ωB97M-V//r²SCAN+rVV10 run on acetic acid adsorbed on β-Si3N4(0001) with 6.0 OH and 6.0 NH per nm², coverage 0.67 per nm², intact (remark: not checked against measurements; the surface is metastable, as it has a lower form) finished: E_ads (negative for stable adsorption) = -0.82 eV
ωB97M-V//r²SCAN+rVV10 run on Br₂ adsorbed on the hydroxylated (0001) surface of α-Al₂O₃, with 15.3 bridging OH groups per nm², coverage 0.73 per nm², intact (remark: not checked against measurements) finished: E_ads (negative for stable adsorption) = -0.53 eV
ωB97M-V//r²SCAN+rVV10 run on acetylacetone (enol) adsorbed on Si0.5Ge0.5(100)-(2×1), with one H on each dimer atom, coverage 0.82 per nm², intact (remark: not checked against measurements; one random arrangement of the alloy; at best metastable, as a reacted form is lower in r2SCAN+rVV10) finished: E_ads (negative for stable adsorption) = -0.57 eV
RPA+rSE@PBEsol//r²SCAN+rVV10 run on EtOH adsorbed on bare Si(100), with buckled dimers (p(2×2)), coverage 0.85 per nm², intact (remark: the same calculation in CCSD(T)-corrected RPA+rSE missed its lab check) finished: E_ads (negative for stable adsorption) = -1.23 eV
r²SCAN+rVV10 run on H₂O/Cu(100), clean surface, coverage 0.99 per nm², intact (remark: this method missed its lab check) finished: E_ads (negative for stable adsorption) = -0.50 eV
ωB97M-V//r²SCAN+rVV10 run on SiMe3(OMe) adsorbed on amorphous HfO2 with 6.7 OH per nm², coverage 0.84 per nm², intact (remark: not checked against measurements; one small patch, and a learned potential made the glass) finished: E_ads (negative for stable adsorption) = -1.41 eV
RPBE//rev-vdW-DF2 run on SiCl2I2 adsorbed on Si-terminated tetragonal MoSi2(112) (remark: the same calculation in rev-vdW-DF2 missed its lab check; an adsorbate has partly split) finished: adsorption energy (negative values indicate binding) = 0.25 eV, formation energy ΔEf with respect to gaseous HCl, SiH₄, HI and H₂ = -2.24 eV
rev-vdW-DF2//r²SCAN+rVV10 run on AlN(101̄0) with one NH₂ on each top Al and one H on each top N, with adsorbed TiCl₄, coverage 1.08 per nm², intact (remark: not checked against measurements) finished: E_ads (negative for stable adsorption) = -1.39 eV
optB88-vdW//rev-vdW-DF2 run on HCOOH* on Rh(111) (remark: the same calculation in rev-vdW-DF2 missed its lab check; some starts fell apart, so it may be short-lived) finished: adsorption energy (negative values indicate binding) = -0.77 eV, formation energy E_f with respect to gaseous H₂O, CH₄ and H₂ = 1.13 eV
r²SCAN+rVV10//rev-vdW-DF2 run on PtCl₂(CO)₂/PtSi(011), Si-terminated, axes b < a < c (remark: the same calculation in rev-vdW-DF2 missed its lab check; a pose with a barely broken bond is lower; some starts fell apart, so it may be short-lived) finished: adsorption energy (negative values indicate binding) = -2.07 eV, ΔEf (vs. Pt(s), CH₄(g), H₂O(g), HCl(g), H₂(g)) = 2.90 eV
r²SCAN+rVV10 run on HCOOH on the (0001) face of low-quartz SiO₂ bearing 9.7 geminal silanol groups per nm², coverage 0.70 per nm², intact (remark: this method missed its lab check) finished: E_ads (negative for stable adsorption) = -0.63 eV
RPA@PBEsol//r²SCAN+rVV10 run on HfCl₄ on freestanding 1L-WSe₂, coverage 0.66 per nm², intact (remark: not checked against measurements) finished: E_ads (negative for stable adsorption) = -0.41 eV
r²SCAN+rVV10 run on acetone adsorbed on bare θ-TaN(0001), ending in Ta, coverage 1.12 per nm², intact (remark: this method missed its lab check; the surface is metastable, as it has a lower form) finished: E_ads (negative for stable adsorption) = -3.10 eV
r²SCAN+rVV10//rev-vdW-DF2 run on Ni(PF₃)₄ on Al/Ni-terminated NiAl(110) in the presence of preadsorbed Al(CH₃) (4.9 × 10¹⁴ cm⁻²), 1.64 nm² cell (remark: the same calculation in rev-vdW-DF2 missed its lab check on clean surfaces) finished: adsorption energy (negative values indicate binding) = -0.74 eV, change in adsorbate binding energy from the clean surface (positive = weakened, negative = strengthened) = -0.23 eV
HSE06-D3//r²SCAN+rVV10 run on SiHMe3 adsorbed on a free monolayer of MoS2, coverage 0.72 per nm², intact (remark: not checked against measurements) finished: E_ads (negative for stable adsorption) = -0.51 eV
RPBE//rev-vdW-DF2 run on W(C₆H₆)₂ adsorbate on the silicon-terminated (112) face of tetragonal-phase WSi₂ (remark: the same calculation in rev-vdW-DF2 missed its lab check) finished: adsorption energy (negative values indicate binding) = 0.06 eV, formation energy, ΔE_form, using solid W, CH₄ gas and H₂ gas as references = 16.96 eV